{"formula": "GaP", "case": "Nb replacing Ga (NbGa), charge +1, spin 1/2, about D2d symmetry, nucleus: Ga with 4 P at 2.36 Å, 7.72 Å from the atom with the most spin, mean of 8 alike", "xc": "hybrid DFT (HSE06)", "remark": "the isotropic part lacks core polarization", "⁶⁹Ga isotropic hyperfine coupling [MHz]": 3.10, "⁶⁹Ga anisotropic hyperfine parameter b (A∥ = a + 2b) [MHz]": 0.20}
{"formula": "additional platinum atom in the amorphous ZrB₂ matrix", "case": "initially placed in the largest voids and relaxed, averaged over sites", "xc": "DFT (r2SCAN)", "remark": "a learned potential made the glass", "Bader charge of Pt at its equilibrium site [e]": -1.24, "QTAIM atomic volume of Pt at the equilibrium position [Å3]": 20.4, "magnetic moment of Pt at its equilibrium site [μ_B]": 0, "nearest-neighbour distance from Pt at its equilibrium position [angstrom]": 2.17}
{"formula": "amorphous GaZnO_x (Ga/Zn = 2/1)", "case": "O atom (bonded to 3 Ga and 1 Zn; 2.60 Å from the defect) at an O vacancy (charge 0; the missing O was bonded to 2 Ga and 1 Zn; nearest metals Ga at 1.5 Å, Ga at 1.5 Å, Zn at 2.3 Å, Ga at 2.9 Å and Ga at 3.3 Å)", "xc": "HSE06 on r2SCAN geometries", "remark": "such values missed their lab check; a learned potential made the glass", "¹⁷O QCC (C_Q) [MHz]": 4.45}
{"formula": "InP", "case": "pair made of O replacing P and Si replacing In (OP–SiIn), charge +1, spin 1/2, about Cs symmetry, nucleus: In with 4 P at 2.55 to 2.58 Å, 4.17 Å from the atom with the most spin, mean of 2 alike", "xc": "PBEsol on HSE06 geometries", "remark": "this charge is never the stable one; the isotropic part lacks core polarization", "Fermi contact hyperfine parameter a of ¹¹⁵In [MHz]": 50.2, "anisotropic ¹¹⁵In hyperfine interaction constant b (A∥ = a + 2b) [MHz]": 3.24}
{"formula": "amorphous GaZnO_x (Ga/Zn = 1/1)", "case": "Ga atom (bonded to 4 O; 3.50 Å from the defect) at an O vacancy with one H 2.2 Å away (charge -1; as H on metal; the missing O was bonded to 1 Ga and 3 Zn; the metals nearest to the vacant site are Ga at 1.5 Å, Zn at 1.7 Å, Zn at 1.8 Å, Zn at 2.0 Å and Ga at 3.3 Å)", "xc": "HSE06 on r2SCAN geometries", "remark": "such values missed their lab check; a learned potential made the glass; metals trap two of the electrons", "C_Q(⁷¹Ga) [MHz]": 13.7}
{"formula": "reaction Zr(CH3)2Cp2* → Zr(CH2)(CH3)Cp2* + H* on Al-terminated D023-ZrAl3(110)", "xc": "optB88-vdW//rev-vdW-DF2", "remark": "this method puts whole depositions too far uphill", "reaction energy relative to isolated adsorbed species, without coadsorbate interactions [eV]": -0.74}
{"formula": "a free-standing (110) film of 6 cation layers cut from rutile (P42/mnm) GeO2", "case": "2×1 cell, bare, doped with 2 Y for Ge and 1 O vacancy per 36 Å² cell, dopants in the outermost cation layer", "xc": "PBEsol on r2SCAN+rVV10 geometries", "remark": "the same calculation in r2SCAN+rVV10 missed its lab check", "yttrium segregation energy with respect to the slab center (negative values favor segregation) [eV per Y]": -1.157}
{"formula": "F_O-doped Zn₂SnO₄ (P₄₁₂₂) at 6.25% site fraction, 3.1×10²¹ F/cm³", "case": "supercell with periodic neutral dopants, first shell 3 Zn and 1 Sn, lattice vectors of the undoped host (r2SCAN), local symmetry 1, scalar-relativistic (no SOC)", "xc": "LAK on r2SCAN geometries", "remark": "the same calculation in HSE06 missed its lab check; another form is close in energy, and other methods may prefer it", "optical effective mass along the c axis (undoped host, rigid bands, same electron concentration) [m_0]": 0.566, "rigid-band optical mass m*_opt perpendicular to c of the undoped crystal at matched electron density [m_0]": 0.579}
{"formula": "amorphous phase of In-Ga-Zn-O with 1:4:1 cation stoichiometry", "case": "O atom (bonded to 1 In and 2 Ga; 2.67 Å from the defect) at an O vacancy holding one H (charge +1; as H on metal; the missing O was bonded to 1 In and 2 Ga; nearest metals Ga at 2.0 Å, In at 2.1 Å, Ga at 2.2 Å, Ga at 3.1 Å and In at 3.6 Å)", "xc": "DFT (r2SCAN)", "remark": "not checked against measurements; a learned potential made the glass; without the cell's charged background, about 0.2 eV higher per unit of positive charge; with the core hole its sign may differ", "O 1s binding energy shift without final-state effects, relative to the O average in the defect-free film [eV]": -0.07, "O 1s binding energy shift in the initial-state approximation, relative to the same atom without the defect [eV]": 0.11}
{"formula": "amorphous InGaO_x (In/Ga = 1/1)", "case": "O atom (bonded to 2 In and 1 Ga at 1.88 to 2.17 Å), undefected host, quenched structure no. 8", "xc": "DFT (r2SCAN)", "remark": "such values missed their lab check; a learned potential made the glass", "¹⁷O QCC (C_Q) [MHz]": 5.63, "asymmetry parameter η of the electric field gradient tensor": 0.53}
{"formula": "AlN", "case": "pair made of Y replacing Al and an Al monovacancy (YAl–VAl), charge -2, spin 1/2, about Cs symmetry, nucleus: Y with 4 N at 2.17 to 2.26 Å, part of the defect, 4.51 Å from the atom with the most spin", "xc": "PBEsol on HSE06 geometries", "remark": "the isotropic part lacks core polarization", "⁸⁹Y isotropic hyperfine coupling constant [MHz]": 0.47, "anisotropic ⁸⁹Y hyperfine parameter b (A∥ = a + 2b) [MHz]": -0.94}
{"formula": "diamond (C)", "case": "Au on a lattice site (AuC), charge +1, spin 1, about C3v symmetry, nucleus: C with 4 C at 1.52 to 1.55 Å, 3.89 Å from the atom with the most spin, mean of 3 alike", "xc": "r2SCAN on HSE06 geometries", "remark": "in a test radical the isotropic part was over 25% off the all-electron value", "¹³C Fermi contact term a [MHz]": 11.0, "axial component b of the carbon-13 hyperfine tensor (A∥ = a + 2b) [MHz]": 1.52}
{"formula": "Cu", "sg": "Fm-3m", "case": "ordered alloy with Ru on 1 of 16 Cu sites, neutral Cu15Ru cell of symmetry Im-3m, in tension along [110], other stresses relaxed", "xc": "DFT (r2SCAN)", "remark": "run without spin, though a magnetic state lies lower at the highest stress", "volume strain εV in tension at ε = 10% [%]": 1.2}
{"formula": "amorphous phase of In-Ga-Zn-O with 1:2:1 cation stoichiometry", "case": "O atom (bonded to 1 In, 1 Ga and 1 Zn; 3.93 Å from the defect) at an O vacancy holding two H (charge +2; as one H on metal and a hydroxyl; the missing O was bonded to 2 In, 1 Ga and 1 Zn; nearest metals Zn at 2.0 Å, In at 2.2 Å, In at 2.3 Å, Ga at 2.5 Å and In at 3.4 Å)", "xc": "DFT (r2SCAN)", "remark": "not checked against measurements; a learned potential made the glass; without the cell's charged background, about 0.2 eV higher per unit of positive charge; with the core hole its sign may differ", "O 1s binding energy shift without final-state effects, relative to the O average in the defect-free film [eV]": -0.50, "O 1s binding energy shift in the initial-state approximation, relative to the same atom without the defect [eV]": -0.10}
{"formula": "H interstitial in amorphous In-Sn-O (In:Sn = 9:1)", "case": "N = 153 atoms, sample 4, EF − E_CBM = 0, with respect to ½H₂", "xc": "DFT (r2SCAN)", "remark": "a learned potential made the glass; the activation energy is too high, to judge by measurements on In-Ga-Zn oxides", "combined formation (lowest) and long-range migration energy, E_f + Eb, in the +1 charge state [eV]": -0.36}
{"formula": "TaF₅ adsorbed on Al-terminated Al₃Ta(110) precovered with 17.2 H per nm²", "case": "1.4 nm² surface supercell", "xc": "RPBE//rev-vdW-DF2", "remark": "the same calculation in rev-vdW-DF2 missed its lab check on clean surfaces; the surface itself rearranges; the search may have missed a lower arrangement of the layer; may include a further rebuilding of the surface; it binds differently on the clean surface", "shift in adsorption energy vs. the clean surface (positive if weaker) [eV]": 0.26}
{"formula": "substitutional Ir on a top-layer N site of the TiN(100) surface", "case": "Ir does not stay on-site when relaxed", "xc": "rev-vdW-DF2", "remark": "this method missed its lab check on pure metals; run without spin, though it may be magnetic", "ΔE_sub for Ir replacing N, bulk Ir and gas-phase NH₃ − 3/2 H₂ references [eV]": 2.68, "energy change on moving the impurity to this site from an equivalent site 4.3 Å below the surface [eV]": -4.53}
{"formula": "CH3CHI adsorbed on Rh(111) precovered with 6.0 Cl per nm²", "case": "1.01 nm² cell", "xc": "rev-vdW-DF2", "total net Bader charge summed over the adsorbate atoms [e]": 0.14, "change in work function due to adsorption [eV]": -0.29, "upper end of the adsorbate's harmonic vibrational spectrum [cm-1]": 3019}
{"formula": "4H-SiC", "sg": "P63mc", "case": "interstitial Mo, 4H polytype, charge +2, spin 1, about Cs symmetry, nucleus: Si with 4 C at 1.77 to 2.07 Å and 1 Mo at 2.20 Å, 2.2 Å from the atom with the most spin", "xc": "DD-PBE0 on HSE06 geometries", "remark": "the ground state is unsure; the isotropic part lacks core polarization", "A_iso(²⁹Si) [MHz]": 11.2, "²⁹Si anisotropic HFCC A_aniso (A∥ = A_iso + 2A_aniso) [MHz]": -0.76}
{"formula": "the gas-phase abstraction Ti(CH3)Cl3 + O → Ti(CH2)Cl3 + OH", "xc": "transition-state theory with Eckart tunneling on PW6B95-D3(BJ)//ωB97X-D3(BJ)", "remark": "not checked against measurements; a lower saddle may exist", "log10 k at 100 °C (high-pressure limit, k in cm³ molecule⁻¹ s⁻¹)": -13.4, "log10 k at 200 °C (high-pressure limit, k in cm³ molecule⁻¹ s⁻¹)": -13.1, "log10 k at 300 °C (high-pressure limit, k in cm³ molecule⁻¹ s⁻¹)": -12.9, "log10 k at 400 °C (high-pressure limit, k in cm³ molecule⁻¹ s⁻¹)": -12.7}
{"formula": "amorphous In-Ga-Zn oxide (In:Ga:Zn = 1:3:6)", "case": "O atom (bonded to 1 Ga and 3 Zn; 3.65 Å from the defect) at interstitial H (charge +1; as a hydroxyl; nearest metals Ga at 2.4 Å, Ga at 2.5 Å, Zn at 2.8 Å, In at 3.4 Å and Zn at 3.5 Å)", "xc": "HSE06 on r2SCAN geometries", "remark": "such values missed their lab check; a learned potential made the glass", "¹⁷O QCC (C_Q) [MHz]": -3.03}
{"formula": "Ga7AlAs8", "sg": "F-43m", "case": "Sc on Ga's site, an ordered alloy, on the 24g site with 4 As neighbours at a mean 2.46 Å", "xc": "DFT (r2SCAN)", "nearest-neighbor Sc-As distance (charge state 0) [angstrom]": 2.59, "off-centre displacement of the Sc atom at charge 0 [angstrom]": 0.08}
{"formula": "wurtzite CdSe (P6₃mc) containing 1.1×10²¹ cm⁻³ of In on the Cd site (6.25% substitution)", "case": "periodically arranged neutral impurities, cell dimensions from r2SCAN+rVV10 for the undoped crystal, no spin-orbit interaction", "xc": "DFT (r2SCAN)", "remark": "not checked against measurements", "dopant-induced shift of the lowest CBM sublevel [eV]": -0.212, "spectral weight of the lowest level of the split conduction band edge [%]": 92, "conduction band edge shift ΔEc on doping (second-lowest split level) [eV]": 0.936, "spectral weight (split conduction band edge, 2nd-lowest level) [%]": 7}
{"formula": "intermediate in the aqueous cleavage of the Al-As bond of Al(OH)₂(H₂O)-AsH₂ (a cluster model of AlAs) by water", "case": "3 further explicit waters, in pure water, hydrolysis; at this point: with the bond broken and no new group other than water on the metal", "xc": "ωB97M-V/SMD//B3LYP-D4", "central Al atomic charge (IAO) [e]": 1.52, "IAO partial charge of the leaving arsenic atom [e]": -0.59}